Relaxed structures from a DFT study of Si on Sb's site in Al4Sb3As (P-43m)

They can include metastable forms and reference structures, such as a clean host or a free molecule. Learned potentials proposed many of the starting structures, and made any amorphous part.

A periodic cell (Al24As6Sb17Si, charge -1), relaxed in r2SCAN+rVV10:
48
Lattice="-6.0351 -6.0351 6.0351 -6.0351 6.0351 6.0351 -6.0351 0 -12.0703" pbc="T T T"
Sb -9.027 0.024 -9.038
Al -7.362 1.57 -7.611
Al -10.604 -1.434 -7.474
As -6.051 0.032 -6.075
Sb -9.03 2.996 -6.068
As -12.053 -6.002 -6.005
Sb -9.073 -3.039 -6.017
As -12.079 -0.033 -6.006
Al -7.491 -1.428 -4.625
Al -10.606 1.441 -4.603
Al -4.588 1.45 -4.612
Al -10.736 -4.458 -4.466
Al -13.398 -1.573 -4.471
Si -12.071 -3.014 -3.021
Sb -15.061 -0.037 -3.039
Sb -9.074 -0.037 -3.01
Sb -3.019 0.005 -3.022
Sb -12.072 3.011 -3.024
Sb -6.043 3.018 -3.027
Al -10.74 -1.568 -1.575
Al -4.591 -1.457 -1.457
Al -7.494 1.433 -1.462
Al -10.624 4.601 -1.455
Al -16.647 -1.426 -1.423
Al -13.531 1.438 -1.442
Sb -9.077 -3 -0.038
As -12.059 -0.033 -0.039
As -6.036 -0.002 -0.005
Sb -9.055 3.014 -0.006
Al -7.489 -1.464 1.43
Al -13.535 -1.437 1.427
Al -1.445 -1.433 1.443
Al -10.634 1.427 1.423
Al -4.572 1.443 1.445
Al -7.479 4.578 1.45
Sb -6.028 -3.018 3.02
Sb -15.111 0.023 2.99
Sb -9.052 -0.006 3.012
Sb -12.082 3.015 2.993
Sb -6.025 3.014 3.033
Al -7.48 -4.589 4.606
Al -10.616 -1.462 4.597
Al -13.532 1.442 4.583
Al -7.469 1.424 4.604
As -12.071 -0.001 6.033
Sb -9.049 3.013 6.033
Sb -9.03 -3.002 6.062
Al -10.61 1.434 7.49

A periodic cell (Al24As6Sb17Si, atomic moments summing to 0.4 μB), relaxed in r2SCAN+rVV10:
48
Lattice="-6.0351 -6.0351 6.0351 -6.0351 6.0351 6.0351 -6.0351 0 -12.0703" pbc="T T T"
Sb -9.011 0.017 -9.046
Al -7.35 1.546 -7.588
Al -10.6 -1.437 -7.495
As -6.039 0.01 -6.071
Sb -9.013 2.984 -6.069
As -12.054 -6.026 -6.028
Sb -9.079 -3.051 -6.029
As -12.061 -0.027 -6.03
Al -7.496 -1.431 -4.635
Al -10.605 1.44 -4.615
Al -4.588 1.438 -4.615
Al -10.744 -4.487 -4.507
Al -13.366 -1.532 -4.49
Si -12.065 -3.054 -3.033
Sb -15.052 -0.044 -3.046
Sb -9.08 -0.042 -3.021
Sb -3.013 -0.007 -3.034
Sb -12.064 3 -3.031
Sb -6.032 3.009 -3.027
Al -10.763 -1.532 -1.574
Al -4.591 -1.455 -1.466
Al -7.491 1.427 -1.471
Al -10.616 4.596 -1.462
Al -16.631 -1.432 -1.427
Al -13.528 1.44 -1.45
Sb -9.096 -3.018 -0.062
As -12.07 -0.026 -0.036
As -6.03 -0.009 -0.015
Sb -9.047 3.002 -0.015
Al -7.492 -1.462 1.41
Al -13.527 -1.436 1.431
Al -10.627 1.425 1.418
Al -4.566 1.436 1.438
Al -7.467 4.576 1.44
Sb -6.03 -3.027 3.001
Sb -15.115 0.017 2.98
Sb -9.048 -0.015 3.003
Sb -12.084 3.004 2.983
Sb -6.013 3.002 3.026
Al -7.473 -4.598 4.588
Al -10.602 -1.461 4.597
Al -13.528 1.435 4.572
Al -7.468 1.424 4.592
As -12.065 -0.01 6.024
Sb -9.05 3.003 6.023
Sb -9.001 -3.016 6.069
Al -10.606 1.427 7.479
Al -7.474 4.594 7.468

A periodic cell (Al48As12Sb35Si, atomic moments summing to 0.5 μB), relaxed in r2SCAN+rVV10:
96
Lattice="6.0351 12.0703 6.0351 6.0351 6.0351 -12.0703 -6.0351 12.0703 -6.0351" pbc="T T T"
Al 1.32 19.674 -16.532
Sb 3.018 12.085 -15.083
Sb -0.001 15.102 -15.087
Sb 2.991 18.148 -15.104
Al 4.6 13.51 -13.502
Al 1.454 16.679 -13.52
Al 4.568 19.558 -13.515
Al 4.567 25.578 -13.522
As 0.002 12.084 -12.069
Sb 3.018 15.099 -12.072
As -0.002 18.146 -12.101
As 6.033 18.118 -12.069
Sb 2.993 21.153 -12.102
As 6.032 24.15 -12.066
As 6.039 6.079 -12.037
Sb 3.044 9.087 -12.037
As 6.027 12.059 -12.039
Al 1.461 13.514 -10.613
Al -1.434 16.687 -10.642
Al 4.589 16.665 -10.622
Al 1.455 19.563 -10.641
Al 7.479 19.564 -10.622
Al 4.572 22.693 -10.637
Al 4.707 10.517 -10.504
Sb 0.01 9.067 -9.051
Si 6.036 9.08 -9.053
Sb 3.041 12.056 -9.067
Sb -0.008 15.1 -9.052
Sb 6.036 15.096 -9.05
Sb 3.013 18.115 -9.052
Sb 6.035 21.142 -9.05
Sb 3.018 24.153 -9.055
Sb 3.047 6.08 -9.038
Sb -3.022 12.076 -9.045
Sb 9.029 12.051 -9.035
Al 4.715 7.602 -7.609
Al 7.361 10.513 -7.599
Al 1.462 10.639 -7.48
Al -1.466 13.53 -7.466
Al 4.583 13.512 -7.485
Al 1.441 16.669 -7.482
Al 7.48 16.666 -7.484
Al 4.588 19.561 -7.486
Al 10.614 19.565 -7.464
Al 1.445 22.702 -7.485
Al 7.496 22.696 -7.468
Al 4.586 25.598 -7.483
Sb 3.051 9.053 -6.072
As 6.047 12.057 -6.065
Sb 3.019 3.036 -6.032
As 0.005 6.048 -6.037
Sb -3.017 9.069 -6.036
As -0.002 12.083 -6.033
Sb -3.046 15.087 -5.999
Sb 3.02 15.102 -6.037
Sb 9.055 15.099 -6.033
As -0.005 18.123 -6.033
As 6.038 18.121 -6.034
Sb 3.017 21.135 -6.032
Al 1.467 7.498 -4.606
Al -1.46 10.647 -4.58
Al 4.585 10.637 -4.608
Al 1.442 13.534 -4.588
Al 7.475 13.509 -4.61
Al -1.463 16.672 -4.59
Al 4.591 16.671 -4.59
Al 10.615 16.68 -4.588
Al 1.44 19.568 -4.582
Al 7.501 19.562 -4.592
Al 4.592 22.703 -4.585
Sb 0.002 3.033 -3.009
Sb 3.019 6.044 -3.02
Sb 0.001 9.063 -3.022
Sb 6.038 9.068 -3.026
Sb 3.019 12.084 -3.022
Sb -0.011 15.1 -3.014
Sb 6.048 15.101 -3.024
Sb 3.016 18.118 -3.015
Sb -0.008 21.138 -3.002
Al 4.586 7.496 -1.454
Al 4.589 13.531 -1.453
Al 7.499 16.683 -1.458
Al 4.592 19.566 -1.452
Al 1.45 4.6 -1.427
Al 1.444 10.635 -1.45
Al 1.44 16.668 -1.449
Al 1.429 22.72 -1.423
Sb 3.015 9.064 0.001
As 6.037 12.085 0.001
Sb 3.019 15.102 0.001
Al 4.585 10.634 1.448
Al 4.591 16.671 1.45
Al 1.446 19.564 1.447
Al 1.452 7.476 1.452
Al 7.482 13.53 1.453
Sb 3.019 12.086 3.02

A periodic cell (Al48As12Sb35Si, charge -1), relaxed in r2SCAN+rVV10:
96
Lattice="6.0351 12.0703 6.0351 6.0351 6.0351 -12.0703 -6.0351 12.0703 -6.0351" pbc="T T T"
Al 1.335 19.685 -16.527
Sb 0.001 15.105 -15.088
Sb 2.996 18.139 -15.104
Al 4.601 13.5 -13.496
Al 1.456 16.68 -13.517
Al 4.572 19.552 -13.513
Al 4.571 25.576 -13.523
As 0.002 12.073 -12.068
Sb 3.019 15.089 -12.074
As -0.011 18.14 -12.105
Sb 2.995 21.145 -12.101
As 6.049 6.072 -12.034
Sb 3.04 9.076 -12.038
As 6.025 12.037 -12.038
Al 1.465 13.509 -10.612
Al -1.433 16.683 -10.644
Al 4.592 16.653 -10.621
Al 1.454 19.555 -10.647
Al 4.574 22.687 -10.637
Al 7.481 25.593 -10.614
Al 4.703 10.499 -10.494
Sb 0.015 9.056 -9.054
Si 6.035 9.056 -9.052
Sb 3.04 12.041 -9.069
Sb -0.004 15.092 -9.059
Sb 6.037 15.076 -9.054
Sb 3.016 18.11 -9.06
Sb 6.037 21.131 -9.054
Sb 3.017 24.144 -9.056
Sb 3.044 6.068 -9.035
Sb 9.032 12.041 -9.034
Sb -3.022 12.074 -9.047
Al 4.703 7.615 -7.611
Al 7.37 10.497 -7.613
Al 1.462 10.633 -7.475
Al -1.462 13.533 -7.47
Al 4.584 13.498 -7.485
Al 1.448 16.661 -7.486
Al 7.481 16.654 -7.487
Al 4.589 19.553 -7.487
Al 10.617 19.557 -7.458
Al 1.445 22.692 -7.491
Al 7.497 22.688 -7.469
Al 4.593 25.594 -7.488
Sb 3.04 9.037 -6.068
As 6.049 12.038 -6.071
Sb 3.023 3.025 -6.038
As 0.004 6.038 -6.039
Sb -3.021 9.058 -6.032
As -0.004 12.074 -6.034
Sb -3.041 15.073 -6.003
Sb 3.02 15.086 -6.041
Sb 9.054 15.091 -6.033
As 0.002 18.111 -6.034
As 6.037 18.107 -6.035
Sb 3.02 21.128 -6.036
Al 1.464 7.495 -4.6
Al -1.46 10.639 -4.576
Al 4.583 10.625 -4.613
Al 1.445 13.523 -4.586
Al 7.474 13.497 -4.615
Al -1.463 16.666 -4.594
Al 4.588 16.656 -4.59
Al 10.617 16.68 -4.589
Al 1.446 19.563 -4.583
Al 7.502 19.55 -4.592
Al 4.591 22.696 -4.58
Sb 0.001 3.021 -3.002
Sb -3.012 6.036 -3.014
Sb 3.019 6.036 -3.021
Sb -0.003 9.05 -3.018
Sb 6.036 9.055 -3.034
Sb 3.022 12.07 -3.022
Sb -0.011 15.09 -3.019
Sb 6.049 15.087 -3.027
Sb 3.02 18.109 -3.017
Sb -0.003 21.13 -3.004
Al 4.591 7.49 -1.455
Al 1.45 10.622 -1.45
Al 4.59 13.524 -1.453
Al 1.444 16.657 -1.451
Al 7.5 16.673 -1.46
Al 1.458 4.592 -1.428
Al 4.591 19.564 -1.449
Al 1.434 22.716 -1.422
Sb 3.017 9.051 0.003
As 0.002 12.07 0
As 6.039 12.075 0
Sb 3.02 15.092 0.002
As 0.001 18.107 0.001
Al 1.455 7.46 1.448
Al 4.588 10.624 1.448
Al 1.448 13.517 1.45
Al 7.484 13.529 1.452
Al 4.597 16.66 1.452
Sb 3.022 12.075 3.022

A periodic cell (Al24As6Sb17Si, net moment 1 μB), relaxed in HSE06 with forces of up to 0.13 eV/Å left:
48
Lattice="-6.0351 -6.0351 6.0351 -6.0351 6.0351 6.0351 -6.0351 0 -12.0703" pbc="T T T"
Sb -9.006 0.019 -9.054
Al -7.356 1.536 -7.575
As -6.029 0.002 -6.064
Sb -9.01 2.997 -6.066
Sb -9.085 -3.038 -6.033
As -12.051 -0.019 -6.036
Al -7.497 -1.442 -4.631
Al -4.586 1.437 -4.602
Al -10.6 1.451 -4.613
Al -10.735 -4.501 -4.52
Al -13.37 -1.515 -4.495
Si -12.066 -3.064 -3.036
Sb -15.051 -0.037 -3.032
Sb -9.081 -0.04 -3.034
Sb -3.013 -0.007 -3.032
Sb -12.066 3.006 -3.032
Sb -6.029 3.011 -3.019
Al -10.76 -1.518 -1.566
Al -4.588 -1.461 -1.471
Al -7.499 1.427 -1.473
Al -13.531 1.451 -1.451
Al -10.612 4.581 -1.463
Al -16.632 -1.442 -1.434
Sb -9.101 -3.026 -0.062
As -18.099 0.001 0
As -12.08 -0.02 -0.028
As -6.031 -0.009 -0.018
Sb -9.043 3.004 -0.011
Al -7.499 -1.462 1.412
Al -13.531 -1.44 1.444
Al -10.621 1.43 1.421
Al -4.567 1.437 1.444
Al -7.47 4.572 1.445
Sb -6.029 -3.026 2.993
Sb -15.119 0.016 2.991
Sb -9.048 -0.012 3.002
Sb -12.079 3.006 2.984
Sb -6.017 3.003 3.024
Al -7.474 -4.598 4.576
Al -10.596 -1.462 4.596
Al -4.565 -1.44 4.563
Al -13.528 1.437 4.564
Al -7.475 1.428 4.586
As -12.065 -0.01 6.025
Sb -9.053 3.004 6.02
Sb -8.995 -3.026 6.07
Al -10.598 1.427 7.479
Al -7.481 4.582 7.469

A periodic cell (Al24As6Sb17Si, charge -1), relaxed in HSE06:
48
Lattice="-6.0351 -6.0351 6.0351 -6.0351 6.0351 6.0351 -6.0351 0 -12.0703" pbc="T T T"
Sb -9.027 0.024 -9.037
Al -7.366 1.573 -7.615
Al -10.6 -1.438 -7.477
As -6.051 0.032 -6.075
Sb -9.03 2.997 -6.068
As -12.053 -6.002 -6.005
Sb -9.073 -3.039 -6.018
As -12.079 -0.033 -6.006
Al -7.494 -1.431 -4.622
Al -10.602 1.443 -4.599
Al -4.585 1.453 -4.609
Al -10.732 -4.455 -4.463
Al -13.402 -1.576 -4.468
Si -12.071 -3.014 -3.021
Sb -15.061 -0.036 -3.039
Sb -9.074 -0.036 -3.01
Sb -3.019 0.006 -3.022
Sb -12.072 3.011 -3.024
Sb -6.043 3.018 -3.026
Al -10.737 -1.572 -1.579
Al -4.588 -1.46 -1.46
Al -7.498 1.435 -1.466
Al -10.62 4.598 -1.459
Al -16.644 -1.429 -1.426
Al -13.534 1.44 -1.445
Sb -9.077 -3 -0.038
As -12.059 -0.033 -0.039
As -6.036 -0.002 -0.005
Sb -9.055 3.015 -0.006
Al -7.493 -1.467 1.434
Al -13.538 -1.44 1.431
Al -1.448 -1.436 1.446
Al -10.631 1.429 1.426
Al -4.569 1.446 1.448
Al -7.482 4.575 1.454
Sb -6.028 -3.018 3.02
Sb -15.111 0.024 2.99
Sb -9.052 -0.006 3.012
Sb -12.082 3.015 2.993
Sb -6.025 3.014 3.033
Al -7.484 -4.587 4.602
Al -10.612 -1.465 4.593
Al -13.535 1.445 4.579
Al -7.473 1.427 4.601
As -12.071 -0.001 6.034
Sb -9.049 3.013 6.033
Sb -9.03 -3.001 6.062
Al -10.607 1.436 7.494

A periodic cell (Al24As6Sb17Si, net moment 1 μB), relaxed in DD-RSH-CAM with forces of up to 0.10 eV/Å left:
48
Lattice="-6.0351 -6.0351 6.0351 -6.0351 6.0351 6.0351 -6.0351 0 -12.0703" pbc="T T T"
Sb -9.007 0.018 -9.052
Al -7.355 1.538 -7.579
As -6.031 0.004 -6.066
Sb -9.01 2.995 -6.066
Sb -9.084 -3.04 -6.033
As -12.053 -0.021 -6.034
Al -7.497 -1.439 -4.632
Al -10.6 1.449 -4.613
Al -4.587 1.437 -4.604
Al -10.736 -4.499 -4.517
Al -13.369 -1.519 -4.493
Si -12.066 -3.062 -3.036
Sb -15.051 -0.037 -3.035
Sb -9.081 -0.04 -3.032
Sb -3.013 -0.007 -3.032
Sb -12.066 3.005 -3.032
Sb -6.03 3.01 -3.02
Al -10.76 -1.521 -1.568
Al -4.589 -1.46 -1.47
Al -13.53 1.449 -1.451
Al -7.498 1.427 -1.473
Al -10.613 4.583 -1.463
Al -16.632 -1.439 -1.433
Sb -9.1 -3.025 -0.061
As -18.097 0.003 0.002
As -12.078 -0.022 -0.03
As -6.031 -0.009 -0.017
Sb -9.043 3.004 -0.012
Al -7.498 -1.462 1.412
Al -13.53 -1.439 1.442
Al -10.622 1.429 1.42
Al -4.567 1.436 1.443
Al -7.469 4.574 1.445
Sb -6.029 -3.027 2.994
Sb -15.119 0.016 2.989
Sb -9.048 -0.011 3.002
Sb -12.08 3.006 2.983
Sb -6.016 3.003 3.024
Al -7.474 -4.598 4.578
Al -10.597 -1.461 4.596
Al -4.565 -1.439 4.565
Al -13.528 1.437 4.566
Al -7.473 1.427 4.588
As -12.065 -0.01 6.024
Sb -9.052 3.003 6.02
Sb -8.996 -3.024 6.069
Al -10.6 1.427 7.479
Al -7.48 4.585 7.469

A periodic cell (Al24As6Sb17Si, charge -1), relaxed in DD-RSH-CAM:
48
Lattice="-6.0351 -6.0351 6.0351 -6.0351 6.0351 6.0351 -6.0351 0 -12.0703" pbc="T T T"
Sb -9.027 0.024 -9.037
Al -7.365 1.572 -7.614
Al -10.601 -1.437 -7.476
As -6.051 0.032 -6.075
Sb -9.03 2.997 -6.068
As -12.053 -6.002 -6.005
Sb -9.073 -3.039 -6.018
As -12.079 -0.033 -6.006
Al -7.493 -1.43 -4.622
Al -10.603 1.442 -4.6
Al -4.586 1.452 -4.609
Al -10.733 -4.456 -4.464
Al -13.401 -1.575 -4.469
Si -12.071 -3.014 -3.021
Sb -15.061 -0.036 -3.039
Sb -9.074 -0.036 -3.01
Sb -3.019 0.006 -3.022
Sb -12.072 3.011 -3.024
Sb -6.043 3.018 -3.026
Al -10.738 -1.571 -1.578
Al -4.588 -1.46 -1.46
Al -7.497 1.434 -1.465
Al -10.621 4.599 -1.458
Al -16.644 -1.428 -1.426
Al -13.533 1.44 -1.445
Sb -9.077 -3 -0.038
As -12.059 -0.033 -0.039
As -6.036 -0.002 -0.005
Sb -9.055 3.015 -0.006
Al -7.492 -1.466 1.433
Al -13.538 -1.439 1.43
Al -1.448 -1.435 1.445
Al -10.632 1.429 1.426
Al -4.57 1.445 1.447
Al -7.481 4.576 1.453
Sb -6.028 -3.018 3.02
Sb -15.111 0.024 2.99
Sb -9.052 -0.006 3.012
Sb -12.082 3.015 2.993
Sb -6.025 3.014 3.033
Al -7.483 -4.588 4.603
Al -10.613 -1.464 4.594
Al -13.534 1.444 4.58
Al -7.472 1.426 4.601
As -12.071 -0.001 6.034
Sb -9.049 3.013 6.033
Sb -9.03 -3.001 6.062
Al -10.608 1.436 7.493
